First-principles data

According to HSE06, MnWF6 (manganese tungsten fluoride) (R-3) has a net magnetic moment μ of 0.38 μB per atom.